Computed values

We ran PBEsol ΔSCF on r²SCAN+rVV10 geometries on a surface Ru atom (bonded to H, 6 Al and 4 Ru, and to Al of the adsorbate; 0.1 Å above the adsorbate-free surface's top heavy atom) beside intact adsorbed AlHMe2 on bare RuAl (110) substrate (surface coverage 1.00 nm⁻²) (remark: its lab check passed, but had no case like this; partly dissociated, with a bond stretched by over 18%; its calibration, in a metal, may not carry over; at best metastable, as a reacted form is lower) and found that its Ru 3d5/2 XPS peak position on a Fermi-referenced binding-energy scale calibrated with one measured line is 278.92 eV.

We ran scalar-relativistic r²SCAN on the Rh–Tl pair (neutral atoms, isolated) (head-on impact, CM-frame energies, lowest electronic state obtained) (remark: not checked against measurements) and found that its closest-approach distance at 300 eV is 0.998 Å, its closest-approach distance at 1000 eV is 0.750 Å and its closest-approach distance at 3000 eV is 0.551 Å.

We ran RPBE//rev-vdW-DF2 on the reaction Al(N(CH3)2)Cl* → Al(N(CH3)2)* + Cl* on Al-terminated γ-TiAl(110) (remark: the top lies below the separated reactants or products) and found that its activation barrier relative to the adsorbed reactant is 0.82 eV.

We ran r²SCAN + T-matrix and Boltzmann transport on Ru on Si's site in 4H-SiC [P63mc] (4H polytype, hexagonal (h) Si site, neutral, averaged over directions) (remark: this method missed its lab check) and found that its phonon thermal conductivity at 300 K and a defect density of 1 × 10¹⁷ cm⁻³ is 424 W/mK, its κph (T = 300 K, n_def = 1 × 10¹⁸ cm⁻³) is 396 W/mK, its lattice thermal conductivity at 300 K for a defect concentration of 1 × 10¹⁹ cm⁻³ is 315 W/mK and its phononic thermal conductivity at 300 K with 1 × 10²⁰ defects per cubic centimeter is 175 W/mK.

When the Na–Rb pair (neutral atoms, isolated) (in the lowest electronic state located) is calculated with scalar-relativistic r²SCAN, the highest occupied orbital eigenvalue εH at 0.5 Å is -3.32 eV, the highest occupied orbital eigenvalue εH at 0.6 Å is -2.15 eV, the highest occupied orbital eigenvalue εH at 0.7 Å is -2.73 eV, the highest occupied orbital eigenvalue εH at 0.8 Å is -2.08 eV, the highest occupied orbital eigenvalue εH at 0.9 Å is -3.26 eV and the highest occupied orbital eigenvalue εH at 1 Å is -3.32 eV.

When F on O's site in amorphous In-Zn oxide (In:Zn = 1:1) (at an O site originally bonded to Zn at 1.96 Å, In at 2.02 Å, In at 2.14 Å, Fermi level at the conduction band minimum, against ½F2 and ½O2) is calculated with HSE06 hybrid DFT (remark: a learned potential made the glass; not checked against measurements; one site in one model), the E_form, charge state +1 is -1.46 eV and the E_form, charge state -1 is 0.48 eV.

When rhodium replacing tantalum in B-Ta₂O₅ is calculated with DD-RSH-CAM (remark: the carriers may be the host's own; a charge may not be stable), the highest stable charge state is 3 e.

When cyclo[C(CHCH₃)CHCHCHCH] on Si-terminated IrSi(011) (axes b < a < c) is calculated with RPBE//rev-vdW-DF2 (remark: the same calculation in rev-vdW-DF2 missed its lab check), the surface binding energy of the adsorbate, Eb (negative if bound) is -0.73 eV and the formation energy with CH₄(g) and H₂(g) as reference states is 8.30 eV.

When Bi₄I [C2/m] (r2SCAN-relaxed structure, b < c < a) is calculated with r²SCAN + Boltzmann transport with a constant relaxation time (remark: this method missed its lab check on Hall coefficients for a constant mean free path; without dispersion, so weakly bound layers or chains may lie too far apart; the mean Hall coefficient's sign depends on the scattering that is assumed; so anisotropic that a polycrystal's value can lie far from the mean), the ordinary ⟨RH⟩ (295 K, B → 0, orientation average) is -7.98 ×10⁻¹⁰ m³/C.

We ran r2SCAN meta-GGA on an H on metal at an O vacancy holding two H (charge 0) in amorphous In-Ga-Zn-O (In:Ga:Zn = 10:1:1) (remark: such values missed their lab check, which had only other elements; a learned potential made the glass) and found that its mean magnitude of the ²H quadrupolar coupling constant C_Q over 8 sites is 0.051 MHz, its minimum magnitude of the ²H quadrupolar coupling constant C_Q over 8 sites is 0.027 MHz, its unsigned quadrupolar coupling C_Q of the ²H nucleus, greatest value among 8 sites is 0.074 MHz and its 1σ width of the distribution of ²H quadrupolar coupling (C_Q) magnitudes over 8 sites is 0.016 MHz.

When the Y–Mo pair (neutral atoms, isolated) (lowest potential curve found, separated-atom asymptote set to zero) is calculated with scalar-relativistic MP2 (remark: not checked against measurements), the interaction energy ΔE_int at 1.8 Å is 0.526 eV and the interaction energy ΔE_int at 2.2 Å is -0.712 eV.

When hydrogen replacing nitrogen in Al₇BN₈ [Cm] (ordered alloy, lattice site 2a, coordination shell B ×1, Al ×3 at avg. 1.83 Å) is calculated with HSE06 hybrid DFT (remark: a charge may not be stable; the carriers may be the host's own), the full width at half maximum of the emission band at 300 K for hole capture at charge -1 is 0.64 eV.

We ran PBEsol + Boltzmann transport with a constant relaxation time on YRh₂Ge₂ [I4/mmm] (r2SCAN-relaxed structure) (remark: the same calculation in r2SCAN missed its lab check on Hall coefficients for a constant mean free path; a component's sign depends on the scattering that is assumed) and found that its 295 K ordinary Hall coeff. (low field, B along a, − for electrons, + for holes) is 7.31 ×10⁻¹⁰ m³/C, its low-field ordinary Hall coefficient RH at 295 K for B ∥ c is 7.03 ×10⁻¹⁰ m³/C and its ordinary ⟨RH⟩ (295 K, B → 0, orientation average) is 7.21 ×10⁻¹⁰ m³/C.

When P on Hf's site in monoclinic HfO2 [P21/c] (charge +1, P relaxed off the site, no free-carrier scattering, 1e20 defects/cm³, averaged over directions) is calculated with HSE06 (partly with r²SCAN force constants) + T-matrix and Boltzmann transport (remark: the same calculation in r2SCAN missed its lab check on dopants that give free carriers; the defect's scattering is probably a little low; the host's anharmonic force constants fit less well than usual), the lattice thermal conductivity κL at 300 K including only the force-constant perturbation of the defect is 8.53 W/mK.

We ran r²SCAN+rVV10//rev-vdW-DF2 on SiH₃CH₃* → SiH₂CH₃* + H* on F-precovered, Si-terminated tetragonal MoSi₂(112) (14.5 F/nm²) (in-plane cell area 1.24 nm²) (remark: not checked against measurements; the surface itself rearranges; the layer has a lower arrangement that the search missed; may include a further rebuilding of the surface) and found that its ΔrE for separately adsorbed species is -0.10 eV.

We ran r²SCAN-D4//ωB97X-D3(BJ) on the gas-phase dissociation Ga(CH2SiMe3)Cl2 → GaCl2 + CH2SiMe3 (remark: not checked against measurements) and found that its 0 K bond dissociation energy is 3.06 eV.

When the initial uptake of MoCl5 after the inhibitor acetylacetone (enol) (100 Pa; a full layer wherever it stays) on uncovered Mo(110) compared with hydroxyl-covered monoclinic ZrO₂(1̄11), bridging OH density 4.5 nm⁻² (precursor pressure of 10 Pa) is calculated with transition-state theory on optB88-vdW//r²SCAN+rVV10 (no better than guessing on published processes) (remark: r2SCAN+rVV10 missed its lab check on sticking probabilities; first steps on ideal surfaces, not a film's selectivity; the limits are for a further step that takes 1 s or no time; this approach missed its lab check on selectivity; uptake on Mo(110) is rough; uptake on ZrO2 may be too high), the lower bound on log10 of the ratio of uptake rates, Mo(110) to ZrO₂, at 250 °C is 4.8, the lower bound on log10 of the ratio of uptake rates, Mo(110) to ZrO₂, at 400 °C is 0.6, the lower bound on log10 of the ratio of uptake rates, Mo(110) to ZrO₂, at 550 °C is -2.0, the upper bound on log10 of the uptake-rate ratio, Mo(110) to ZrO₂, at 250 °C is 17.8, the upper bound on log10 of the uptake-rate ratio, Mo(110) to ZrO₂, at 400 °C is 13.1 and the upper bound on log10 of the uptake-rate ratio, Mo(110) to ZrO₂, at 550 °C is 10.6.

When V_O near the a-SiO₂/a-InGaZnO₄ interface, model 2 (1.8 Å into the amorphous SiO2 from interface 2, total charge 0, reaction: the O vacancy + H2 → 2 H on its cations) is calculated with r²SCAN+rVV10 (remark: one path at one site in one model; not checked against measurements), the ETS − EIS is 1.68 eV, the ETS − EFS is 1.94 eV and the energy change of the reaction (products minus reactants) is -0.26 eV.

When C on O's site next to Mg on Si's site in alpha-quartz SiO2 [P3221] (charge -1, spin 1/2, about C1 symmetry, nucleus: O with 2 Si at 1.60 to 1.65 Å, 2.83 Å from the atom with the most spin) is calculated with r²SCAN on HSE06 geometries, the oxygen-17 quadrupole coupling constant (QCC) is -5.69 MHz and the spin density integrated over the atom's Voronoi cell is 0.008 electrons.

We ran ωB97M-V/SMD//B3LYP-D4 on the first intermediate in the aqueous cleavage of the Hf-O bond of Hf(OH)3-OHf(OH)3 (a cluster model of HfO2) by two HF (3 further explicit waters, etchant at 1 mol/L, its parts already together, a path on which the metal first binds the new group; at this point: with the bond whole and a new group other than water on the metal) and found that its Wiberg bond index (WBI) for the Hf-O bond to the departing group is 0.42, its IAO partial charge of the central Hf is 1.77 e, its charge of the departing O atom in the intrinsic atomic orbital basis is -0.81 e and its Wiberg bond index of the newly formed Hf–F bond is 0.62.

We ran r²SCAN+rVV10 on methoxo(methyl)bis(methylcyclopentadienyl)hafnium adsorbed on bare Mo(110) slab (A = 1.12 nm² per cell) (remark: crowded by its periodic images; the adsorbed molecule has a nearly broken bond) and found that its energy of molecular adsorption, with negative values meaning bound is -2.82 eV.

When a freestanding Hf₀.₅Zr₀.₅O₂ membrane with (010) faces and 2 cation layers, derived from the polar oIII polymorph (Pca2_1) (polar axis c, Hf and Zr in alternate planes, in-plane lattice relaxed, with areas as cut, bare) is calculated with one-shot HSE06 on r²SCAN+rVV10 orbitals and geometries (remark: not checked against measurements; the film left that phase as it relaxed, and what it became depends on the search), the surface excess energy per unit area relative to the parent crystal, averaged over both sides is 1.545 J/m^2 and the E_rel (reference: bulk monoclinic P21/c) is 1347.1 meV per cation.

When magnesium replacing gallium in zinc blende GaP [F4̄3m] (-1 charge state, 1 × 10²⁰ defects per cm³, excluding phonon scattering by free carriers) is calculated with r²SCAN + T-matrix and Boltzmann transport (remark: this method missed its lab check on dopants that give free carriers; the defect's scattering is probably a little low), the mean inverse phonon lifetime at 0.5 THz from defect-induced force-constant changes alone is 0.0077 ns⁻¹, the mean inverse phonon lifetime at 1 THz from defect-induced force-constant changes alone is 0.13 ns⁻¹, the mean inverse phonon lifetime at 1.5 THz from defect-induced force-constant changes alone is 0.91 ns⁻¹, the mean inverse phonon lifetime at 2 THz from defect-induced force-constant changes alone is 6.2 ns⁻¹ and the mean inverse phonon lifetime at 3 THz from defect-induced force-constant changes alone is 52 ns⁻¹.

When the surface reaction CH₃N(C)CH₂CH₂NCH₃_ads → CH₃N(C)CH₂CH₂NCH₂_ads + H_ads on NiAl(110), Al/Ni termination is calculated with rev-vdW-DF2 (remark: not checked against measurements), the ΔrE for separately adsorbed species is 0.03 eV.